When the reaction Ru(tmm)(CO)3 → Ru(tmm)(CO)2* + CO (Ru(tmm)(CO)3 = tricarbonyl(trimethylenemethane)ruthenium) at a full inhibitor layer of benzoic acid (bound by PhCOOH + OH* → C7H5O2* + H2O; 0.7 per nm²) on methylated a-SiO2 (SiOCH model) with 2.8 Si-CH3 and 1.4 OH per nm² (1.45 nm² supercell, gas pressure 10 Pa) is calculated with transition-state theory on rev-vdW-DF2//r2SCAN+rVV10 (remark: not checked against measurements; one patch of a glass that a learned potential made; the slab may have a lower form; with estimated vibrations), the log10 of the net rate per site in s⁻¹, ignoring competing reactions (150 °C) is -15.2, the log10 of the net rate per site in s⁻¹, ignoring competing reactions (250 °C) is -12.4 and the log10 of the net rate per site in s⁻¹, ignoring competing reactions (350 °C) is -10.5.